crystal  symmetry  case  theory  remark  result  measured
Sr2Ni4Ga3Sn  C222  Pb substituting for Ga (4-fold site), 1 in 9  DFT-PBEsol  -  a-axis lattice constant 6.089 Å; b-axis lattice constant 6.141 Å; c-axis lattice parameter 9.788 Å; mean dopant–neighbour distance over the 4 closest atoms 2.672 Å; atomic volume change ΔΩ/Ω_0 2.030 %  -
SnIn2Se  I-42d  -  TASK  -  calculated bandgap energy 0.15 eV  -
Ag2WSe4  I-42m  sheet, 1 layer  vdW-DF3-opt1  -  CBM depth below vacuum 4.08 eV  -
ThFr2I6 (0001)  P-3m1  slab thickness = 13.7 Å  DFT-PBEsol  -  calculated minimum direct energy gap 3.170 eV  -
Ti5In2Bi  I4/mmm  (100) surface, 8.4 Å film  PET-OMat-S (machine-learned potential)  -  E_surf 1.13 J m-2  -
NiLaGe2 (001)  Pnma  slab thickness = 10.5 Å  DFT-r2SCAN  -  E_vac − E_F 3.77 eV  -
WTiO4  Pmc21  (110) surface, 3.6 Å film  r²SCAN+rVV10  -  VBM depth below vacuum 5.03 eV  -
Zn3Pt  Pmmn  -  DFT-HSE06  doubtful: it includes the strain energy of another functional's geometry  formation energy from the elements -0.47 eV atom⁻¹  -
Sn3ScMg2 (100)  Cmmm  slab thickness = 6.7 Å  DFT-HSE06  -  E_vac − E_F 4.08 eV  -
Ni2AuSn4  R-3m  (10-11) surface, 7.2 Å film  DFT-HSE06  -  E_vac − E_F 4.38 eV  -
ordered GaAs0.6Sb0.4  I-4m2  neutral Ga_As (site 1 of 2), 30-site supercell, all Δμ = 0 relative to the elemental phases  DFT (LDA)  -  defect formation energy 1.65 eV  -
Co21B6Sn2  Fm-3m  Pt substituting for Co (12-fold site), 1 in 21  PBEsol+DMFT  -  maximum long-time d-shell magnetic moment in the paramagnetic phase 0.492 μ_B; largest equal-time local magnetic moment of any d shell 1.513 μ_B  -
HgLiRbF6  P312  -  DFT-PBEsol  -  volume 17.3 Å³/atom  -
Sn4CuAuCo2 (10-10)  P-3m1  slab thickness = 10.5 Å  EV93  -  E_vac − E_F 3.80 eV  -
MnV2Ti  Immm  -  DFT-HSE06  -  DOS near E_F (about ±0.4 eV) 0.665 states/eV per atom  -
RbI3  Pnma  -  DFT-HSE06  -  formation energy from the elements -0.95 eV atom⁻¹  formation enthalpy -345 kJ/mol (orthorhombic)
HfAgKF6  P312  neutral He_i, 27-site supercell, all Δμ = 0 relative to the elemental phases  r²SCAN-L  doubtful: it includes the strain energy of another functional's geometry  defect formation energy 0.03 eV  -
Zn8RuMg3  P3m1  neutral V_Zn (site 1 of 4), 36-site supercell, all Δμ = 0 relative to the elemental phases  AM05  doubtful: it includes the strain energy of another functional's geometry  defect formation energy 0.93 eV  -
Cr2Mo  Fd-3m  -  TM  -  DOS near E_F (about ±0.4 eV) 1.299 states/eV per atom  -
CoFe4 (010)  Fmmm  slab thickness = 4.0 Å  optB88-vdW  doubtful  spin polarisation near the Fermi level -44.59 %  -
Pb3CdSSe3  -  neutral Se-on-S antisite in a sheet, 32-atom cell  HISS  -  calculated largest gap near E_F 1.828 eV; calculated HOMO-LUMO gap 1.828 eV  -
Tl3Cs2Br5  C2/m  Zn_Tl (6-fold site), 1/9 substitution  DD-PBE0  -  calculated largest gap near E_F 2.963 eV; calculated HOMO-LUMO gap 1.690 eV; cell spin magnetic moment 1 μ_B; maximum spin magnetic moment on a single atom 0.091 μ_B  -
C40 NbSi2 (0001)  P6_222  slab thickness = 6.6 Å  r²SCAN+rVV10  doubtful: it includes the strain energy of another functional's geometry  E_surf 2.61 J m-2  -
Cs4Pb4I9Br3  Pm  -  DFT-HSE06  -  formation energy from the elements -1.27 eV atom⁻¹  -